Simulation summary

hybrid DFT (HSE06) run on Ti3Fe2Pd, (110) film, about 8 Å thick (on the ordered crystal's own axes) finished: N(E) within ~0.2 eV of EF = 0.543 states/eV per atom
DFT (PBEsol) run on Hf5AlPb2 (#140) finished: E_f = -0.23 eV/atom
r2SCAN+rVV10 run on WRh3 (#194), point defect Nb_Rh, 1 in 18 finished: N(E) within ~0.4 eV of EF = 0.713 states/eV per atom
HISS+SOC run on (100) Cs2AgCuBr6 surface (#139), 11.1 Å film finished: conduction band minimum below the vacuum level = 5.85 eV
hybrid DFT (HSE06) run on Sr3Pt4Al4 (#121), point defect Zn_Al, 1 in 12 finished: substitutional energy = 0.76 eV
hybrid DFT (HSE06) run on (11-20) Mg3Y4Bi surface (#166), 13.3 Å film finished: workfunction = 3.64 eV
DFT (PBEsol) run on Mg2PdBi (P4/mmm), (110) surface, 7.0 Å film finished: calculated band-gap energy = 0.00 eV
AM05 run on MgHfO3 (magnesium hafnate) (#148) finished: electron effective mass m* = 1.93 m_e
MGGAC run on Hf3InN (Cmcm), Pb substituting for In, 1 in 6 finished: N(E) within ~0.4 eV of EF = 0.450 states/eV per atom
EAM (force field) run on (001) Ti3TaMo8 surface (#71), 9.5 Å film finished: specific surface energy = 2.55 J/m²
DFT (r2SCAN) run on (11-20) RbTlS surface (#156), 4.3 Å film finished: calculated Eg (direct) = 2.185 eV
DFT (PBEsol) run on ZrTiN2 (#99), point defect C_N (site 3 of 6), 1 in 24 finished: N(E) within ~0.4 eV of EF = 0.389 states/eV per atom